Computed values

DFT-LDA run on YSc3O6 [Pmn2_1] (remark: doubtful: it includes the strain energy of another functional's geometry) finished: enthalpy of mixing ΔH_mix from the Pnma end members Sc2O3 and Y2O3 = 59.25 meV atom⁻¹